r²SCAN run on a-InGaZnO4 model prepared by cooling at 3 K/ps, In atom (neighbours O at 2.13, 2.14, 2.21, 2.23 and 2.30 Å; nearest metal Zn at 2.90 Å; 2.03 Å from the defect) with the most spin in its sphere at an O vacancy (charge +1; the missing O was bonded to 2 In, 1 Ga and 1 Zn; nearest metals Zn at 1.8 Å, In at 2.0 Å, Ga at 2.1 Å, In at 3.1 Å and Ga at 3.6 Å) (remark: not checked against measurements; a learned potential made the glass; it may ionize in a larger cell; this method's Ga and In couplings were 30 to 70% too small in two measured radicals; the isotropic part lacks core polarization; this form is never the stable one in HSE06) finished: ¹¹⁵In isotropic hyperfine coupling constant = 2408 MHz, smallest-magnitude eigenvalue of the In-115 hyperfine matrix = 2335 MHz, principal ¹¹⁵In hyperfine coupling constant of intermediate magnitude = 2338 MHz, principal hyperfine parameter Aii of ¹¹⁵In (largest in magnitude) = 2551 MHz